- BaRhBN in P4/nmm, tetragonal: DFT (r2SCAN) Ba 5p orbital occupancy per atom 5.9, E<sub>F</sub>-referenced center of mass of the occupied Ba 5p partial DOS -12.21 eV, Rh 4d orbital occupancy per atom 8.3, E<sub>F</sub>-referenced center of mass of the occupied Rh 4d partial DOS -1.78 eV, B 2p orbital occupancy per atom 2.0, E<sub>F</sub>-referenced center of mass of the occupied B 2p partial DOS -3.69 eV
- K3Ag in Fm-3m: DFT (r2SCAN) K 3p orbital occupancy per atom 6.0, E<sub>F</sub>-referenced center of mass of the occupied K 3p partial DOS -16.28 eV, Ag 4d orbital occupancy per atom 10, E<sub>F</sub>-referenced center of mass of the occupied Ag 4d partial DOS -4.25 eV
- Np2O4F in C2/m: r²SCAN+U F 2p orbital occupancy per atom 5.4, E<sub>F</sub>-referenced center of mass of the occupied F 2p partial DOS -4.39 eV
- LaNi<sub>3</sub>AuGa in P2/m, monoclinic: DFT (r2SCAN) Au 5d orbital occupancy per atom 9.5, E<sub>F</sub>-referenced center of mass of the occupied Au 5d partial DOS -5.41 eV, Ga 4s orbital occupancy per atom 1.3, E<sub>F</sub>-referenced center of mass of the occupied Ga 4s partial DOS -7.38 eV, Ga 4p orbital occupancy per atom 2.5, E<sub>F</sub>-referenced center of mass of the occupied Ga 4p partial DOS -3.62 eV
- Y<sub>2</sub>VIr<sub>4</sub>Si<sub>3</sub> in P-4m2, tetragonal: DFT (r2SCAN) Si 3p orbital occupancy per atom 2.9, E<sub>F</sub>-referenced center of mass of the occupied Si 3p partial DOS -4.27 eV
- Y<sub>3</sub>Mg<sub>2</sub>RhIr<sub>2</sub>Zn in Amm2, orthorhombic: DFT (r2SCAN) Zn 3d orbital occupancy per atom 10, E<sub>F</sub>-referenced center of mass of the occupied Zn 3d partial DOS -7.25 eV
- LaAl<sub>3</sub>Ge<sub>2</sub> in P6<sub>3</sub>/mmc, hexagonal: DFT (r2SCAN) Ge 4s orbital occupancy per atom 1.3, E<sub>F</sub>-referenced center of mass of the occupied Ge 4s partial DOS -8.55 eV, Ge 4p orbital occupancy per atom 2.8, E<sub>F</sub>-referenced center of mass of the occupied Ge 4p partial DOS -3.61 eV
- Ba<sub>3</sub>Sn<sub>2</sub>P<sub>4</sub> in P2<sub>1</sub>/c, monoclinic: r²SCAN+rVV10 Ba 5p orbital occupancy per atom 6.0, occupied Ba 5p band centre relative to the VBM -12.94 eV, Sn 5s orbital occupancy per atom 1.3, occupied Sn 5s band centre relative to the VBM -7.79 eV, Sn 5p orbital occupancy per atom 2.4, P 3p orbital occupancy per atom 4.4
- Y<sub>3</sub>Mg<sub>3</sub>PdCuAu in P-6, hexagonal: DFT (r2SCAN) Au 5d orbital occupancy per atom 9.6, E<sub>F</sub>-referenced center of mass of the occupied Au 5d partial DOS -5.20 eV
- Tl<sub>2</sub>Zr<sub>2</sub>SnSe<sub>6</sub> in C2/m, monoclinic: r²SCAN+rVV10 Sn 5p orbital occupancy per atom 1.7, Se 4p orbital occupancy per atom 4.6, occupied Se 4p band centre relative to the VBM -2.76 eV
- AgMg2InSe4 in Cm: r²SCAN+rVV10 Ag 4d orbital occupancy per atom 9.8, occupied Ag 4d band centre relative to the VBM -3.13 eV, In 5s orbital occupancy per atom 1.0, occupied In 5s band centre relative to the VBM -6.58 eV, In 5p orbital occupancy per atom 1.6, Se 4p orbital occupancy per atom 5.0
- Sc<sub>3</sub>RuGa<sub>3</sub>Ge<sub>2</sub> in P-62m, hexagonal: DFT (r2SCAN) Ga 4p orbital occupancy per atom 2.3, E<sub>F</sub>-referenced center of mass of the occupied Ga 4p partial DOS -3.72 eV, Ge 4s orbital occupancy per atom 1.3, E<sub>F</sub>-referenced center of mass of the occupied Ge 4s partial DOS -9.17 eV, Ge 4p orbital occupancy per atom 3.2, E<sub>F</sub>-referenced center of mass of the occupied Ge 4p partial DOS -3.24 eV
- Ti<sub>2</sub>PdC in Cmcm, orthorhombic: DFT (r2SCAN) Ti 3d orbital occupancy per atom 2.8, E<sub>F</sub>-referenced center of mass of the occupied Ti 3d partial DOS -2.42 eV, Pd 4d orbital occupancy per atom 9.3, E<sub>F</sub>-referenced center of mass of the occupied Pd 4d partial DOS -3.42 eV, C 2p orbital occupancy per atom 3.4, E<sub>F</sub>-referenced center of mass of the occupied C 2p partial DOS -3.50 eV
- Ti3Ni2Au in P-3m1: DFT (r2SCAN) Ti 3d orbital occupancy per atom 3.0, E<sub>F</sub>-referenced center of mass of the occupied Ti 3d partial DOS -1.85 eV, Ni 3d orbital occupancy per atom 8.8, E<sub>F</sub>-referenced center of mass of the occupied Ni 3d partial DOS -2.26 eV, Au 5d orbital occupancy per atom 9.5, E<sub>F</sub>-referenced center of mass of the occupied Au 5d partial DOS -5.72 eV
- Sr<sub>3</sub>CaSn<sub>16</sub> in Imm2, orthorhombic: DFT (r2SCAN) Sn 5s orbital occupancy per atom 1.6, E<sub>F</sub>-referenced center of mass of the occupied Sn 5s partial DOS -6.91 eV, Sn 5p orbital occupancy per atom 2.7, E<sub>F</sub>-referenced center of mass of the occupied Sn 5p partial DOS -2.81 eV
- NaZn<sub>2</sub>BO<sub>4</sub> in I-42m, tetragonal: DFT (r2SCAN) Zn 3d orbital occupancy per atom 9.9, occupied Zn 3d band centre relative to the VBM -4.65 eV, B 2p orbital occupancy per atom 1.0, occupied B 2p band centre relative to the VBM -5.23 eV, O 2p orbital occupancy per atom 5.2, occupied O 2p band centre relative to the VBM -3.04 eV
- Rb2SbF5 in Cmcm: DFT (r2SCAN) F 2p orbital occupancy per atom 5.7, occupied F 2p band centre relative to the VBM -3.17 eV
- MgCuAl4 in Cmcm: DFT (r2SCAN) Cu 3d orbital occupancy per atom 9.7, E<sub>F</sub>-referenced center of mass of the occupied Cu 3d partial DOS -4.61 eV, Al 3p orbital occupancy per atom 2.4, E<sub>F</sub>-referenced center of mass of the occupied Al 3p partial DOS -3.97 eV
- ThAl in Cmcm, orthorhombic: DFT (r2SCAN) Th 6d orbital occupancy per atom 2.9, E<sub>F</sub>-referenced center of mass of the occupied Th 6d partial DOS -1.55 eV, Th 5f orbital occupancy per atom 0.3, E<sub>F</sub>-referenced center of mass of the occupied Th 5f partial DOS -1.12 eV, Al 3p orbital occupancy per atom 2.1, E<sub>F</sub>-referenced center of mass of the occupied Al 3p partial DOS -1.86 eV
- Ti<sub>6</sub>NbBi in Amm2, orthorhombic: DFT (r2SCAN) Ti 3d orbital occupancy per atom 2.9, E<sub>F</sub>-referenced center of mass of the occupied Ti 3d partial DOS -1.16 eV, Nb 4d orbital occupancy per atom 4.6, E<sub>F</sub>-referenced center of mass of the occupied Nb 4d partial DOS -1.32 eV, Bi 6s orbital occupancy per atom 1.6, E<sub>F</sub>-referenced center of mass of the occupied Bi 6s partial DOS -12.05 eV
- Na3Sb(BO3)(PO4) in P21/m: DFT (r2SCAN) P 3p orbital occupancy per atom 1.1, occupied P 3p band centre relative to the VBM -5.74 eV, O 2p orbital occupancy per atom 5.1, occupied O 2p band centre relative to the VBM -3.32 eV
- Ca<sub>3</sub>Bi<sub>2</sub>Te<sub>6</sub> in R-3m, rhombohedral: r²SCAN+rVV10 Bi 6s orbital occupancy per atom 2.0, occupied Bi 6s band centre relative to the VBM -10.79 eV, Bi 6p orbital occupancy per atom 2.5, Te 5s orbital occupancy per atom 1.9, occupied Te 5s band centre relative to the VBM -10.61 eV, Te 5p orbital occupancy per atom 4.9
- Co<sub>4</sub>Zn<sub>3</sub> in I4/mmm, tetragonal: DFT (r2SCAN) Co 3d orbital occupancy per atom 7.9, E<sub>F</sub>-referenced center of mass of the occupied Co 3d partial DOS -2.61 eV, Zn 3d orbital occupancy per atom 10, E<sub>F</sub>-referenced center of mass of the occupied Zn 3d partial DOS -7.78 eV
- La<sub>2</sub>ZrPt<sub>4</sub>Ge<sub>3</sub> in P-4m2, tetragonal: DFT (r2SCAN) La 5d orbital occupancy per atom 2.1, E<sub>F</sub>-referenced center of mass of the occupied La 5d partial DOS -2.59 eV, La 4f orbital occupancy per atom 0.2, E<sub>F</sub>-referenced center of mass of the occupied La 4f partial DOS -2.13 eV, Zr 4d orbital occupancy per atom 3.0, E<sub>F</sub>-referenced center of mass of the occupied Zr 4d partial DOS -2.67 eV